Cl1 Re3 S11 Ta3 (P1, #1), short dopant–dopant distance / optB88-vdW (remark: doubtful: the average over energy may be far from the value at the Fermi level itself, and can even change the other way) / mean density of states in a window of roughly ±0.4 eV centred on EF: 0.295 states/eV per atom
Hg1 P2 (P6₃/mmc, #194) / DFT-PBEsol / calculated largest energy gap near the Fermi level: 0.206 eV / calculated energy separation between the highest filled and lowest empty states: 0.206 eV
Cu2 Te1 Y2 (P6̄m2, #187) / SevenNet-0 (machine-learned potential) / bulk modulus B0: 60 GPa
CrB-type nickel monoboride, Br(B), 1 in every 12 substituted / DFT-r2SCAN / mean density of states in a window of roughly ±0.4 eV centred on EF: 0.387 states/eV per atom
Hf1 N3 Y2 (I4/mmm, #139), Bi(Y), 1 in every 10 substituted / DFT-HSE06 (remark: doubtful: it includes the strain energy of another functional's geometry) / substitution energy: 6.4 eV
Ca1 Si6 Sr9 (C2/m, #12), neutral Siᵢ, simulation box of 32 atoms / DFT-PBEsol / mean density of states in a window of roughly ±0.4 eV centred on EF: 0.539 states/eV per atom
Co1 Hf1 Ru1 Zr1 (F4̄3m, #216) / DFT-HSE06 / mean density of states in a window of roughly ±0.2 eV centred on EF: 0.288 states/eV per atom / degree of spin polarisation around EF: 51.86 % / largest local magnetic moment (spin contribution): 1.723 μB
Ge1 Hf3 Si2 Ti3 (101̄0) (P6̄2m, #189), 18.1 Å slab / DFT-r2SCAN / E_vac − EF: 3.9 eV
C2 Si2 U3 (I4/mmm, #139), neutral V(U) (18-fold site), simulation box of 35 atoms / DFT-PBEsol (remark: doubtful: the result may have an error that comes from the set-up or the analysis) / average displacement of first-nearest-neighbor atoms away from the defect site: 0.129 Å
O8 Ti1 V2 W1 (Cmmm, #65), Fe(V), 1 in every 4 substituted / DFT-HSE06 / mean density of states in a window of roughly ±0.4 eV centred on EF: 0.001 states/eV per atom / total magnetic moment per cell: 11 μB / largest local magnetic moment (spin contribution): 4.167 μB
Ca1 Ge4 In2 Ir4 (I4̄2m, #121) / PET-OMAD-S (machine-learned potential) / G_VRH: 64.78 GPa / Young's modulus (Voigt–Reuss–Hill average): 169.2 GPa / C11: 255.6 GPa / C12: 61.10 GPa / C13: 111.4 GPa / C33: 231.9 GPa
Hf1 N2 Zn1 (I4̄2d, #122), neutral Zn(Hf), supercell size: 32 atoms, reference: pure elements / DFT-HSE06 (remark: doubtful: it includes the strain energy of another functional's geometry) / E_f: 7.8 eV